First-principles data

We ran PyBaMM on lithiophilite (LiMnPO$_{4}$) (cutoff: 4.4, rate: 1, voltage: 4.16, barrier: 0.35) and found that its simulated discharge specific energy (cathode mass basis) is 699 Wh/kg, its delivered specific capacity of the positive electrode in the modeled cell is 169 mAh/g and its average discharge voltage V$_{avg}$ of the modeled cell is 4.14 V.